DFT results

crystal	symmetry	method	result	expt.
TiNbRu2	Fm-3m	linear response in r2SCAN	EPC constant λ calculated with r2SCAN 1.25	-
Si7O13	P2_1	r²SCAN	total magnetic moment per atom 0.00 μB per atom	-
Rb2Pd(CN)4	P-1	HSE06	calculated minimum direct band gap 5.67 eV; density ρ 2.23 g/cc; formation energy with respect to competing phases 46 meV/atom	-
Cs3In4Ga4Sn	I-4m2	r²SCAN	volume 32.5 Å³ per atom	-
TcIrB4	Pmm2	r2SCAN with the coupling to phonons	linear specific heat coefficient at the r2SCAN level 6.16 mJ/(mol K²)	-
LiZnBO3	C2/c	GW (G0W0 from r2SCAN)	calculated energy band gap 6.87 eV	-
K4CaZnSe4	I222	r²SCAN	volume 32.2 Å³ per atom	-
Sb(SeO3)F	P2_1/m	the Bethe-Salpeter equation (on r2SCAN's bands)	first bright exciton's total oscillator strength 1.65 per nm³; E(S1) − E(T1) 702.3 meV; polarization-maximized oscillator strength of the lowest bright excitonic transition 4.9 per nm³; Bethe-Salpeter binding energy Eb of the first singlet exciton 0.758 eV; splitting between the lowest singlet and the lowest bright exciton 0.000 meV	-
BiVO4	Cmcm	PBE	enthalpy of formation -1.95 eV atom⁻¹	-
SrPdN	P4_2/mmc	r²SCAN	density ρ 6.15 g/cc; formation energy with respect to competing phases 43 meV/atom; D(EF) 0.40 per eV per atom	-
PdTe	P4/nmm	r²SCAN	density ρ 8.41 g/cc; formation energy with respect to competing phases 141 meV/atom; cohesive energy (E_coh) 3.42 eV atom⁻¹; D(EF) 0.57 per eV per atom	PdTe (P63/mmc): cohesive energy = 626 kJ/mol (heats of formation); PdTe (kotulskite, nickeline type, P63/mmc): density = 9.18 g/cm³
YbPdSn2	Cmcm	r²SCAN	ρph(300 K) along the most conductive axis 20.08 μΩ cm; ratio of the largest to the smallest principal resistivity 1.14; phonon-limited resistivity at 77 K from the Ziman formula (r2SCAN) 4.64 μΩ cm; r2SCAN phonon-limited TCR at 300 K 0.343 % per K; Drude mean free time of electrons at 300 K from the r2SCAN functional 14.5 fs; plasma energy ħω_p (r2SCAN) 3.96 eV	-